Simulation summary

r²SCAN+rVV10 predicts that the reaction Ca-O + NH3 → Ca-NH2 + H-O of one molecule with one Ca-O bond in amorphous CaMgSi2O6 (at one 2.44 Å bond picked as typical, with the attacked Ca bonded to 5 O, and the leaving O to 1 Si, 1 Mg and 2 Ca at angles of 90°, 95° and 123° to the bond, with the molecule beside it, before it reacts) (remark: a learned potential made the glass) has a q_Bader(attacked Ca) of 1.63 e, a Bader charge of the leaving oxygen of -1.61 e, a Bader charge on the N atom of the molecule of -1.22 e and a Bader effective charge of the H atom that undergoes transfer of 0.41 e.